Calculated properties

Crystal, Space group, Theory, Formation energy per atom [eV per atom]
monoclinic C9H7BrCl3N3, P21, r2SCAN+rVV10, -0.02
LaPtZn3, Cmcm, r2SCAN, -0.64
cubic Fe3 N1 Ta3, Fd-3m, r2SCAN, -0.51
Ba2AmIrO6, Fm-3m, r2SCAN, -2.48
CaIn2F8, C2/m, r2SCAN, -3.17
Cr2USe6, C2/m, r2SCAN+rVV10, -0.91
Pd3Sn2Se2, R-3m, r2SCAN, -0.39
orthorhombic Ca6 In1 Pt2, Immm, r2SCAN, -0.68
CaAu4Al3, P4/mmm, r2SCAN, -0.50
monoclinic Al1 Mn8 Zr3, Cm, r2SCAN, -0.13
Y2HfAs3, P-3m1, r2SCAN, -1.58
tetragonal Hf5 Pd1 Rh4, P4/mmm, r2SCAN, -0.82
tetragonal Al5 Mn1 Ni2 Ti2, P4/mbm, r2SCAN, -0.47
hexagonal In3 La8 Ru1, P63mc, r2SCAN, -0.48
tetragonal Ag2 Rh1 Zn5, I4/mmm, r2SCAN, -0.19
tetragonal ordered AuIn1.5Al0.5, P-4m2, r2SCAN, -0.30
triclinic C16H13ClO3S, P-1, r2SCAN+rVV10, -0.16
orthorhombic La3 Sn2 Zn1, Pnma, r2SCAN, -0.78
trigonal Br7 Cl1 Pu3, P3m1, r2SCAN+rVV10, -1.94
Ba3Sc2O5Br2, I4/mmm, r2SCAN+rVV10, -3.32
Y2In3PaTe6, C2/m, r2SCAN+rVV10, -0.96
orthorhombic Ga1 Mg14 Zn1, Amm2, r2SCAN, -0.01
tetragonal F1 Nb1 O3 Rb2, I4mm, r2SCAN, -2.78
Sr2Cu3AuAs4, P-4m2, r2SCAN, -0.59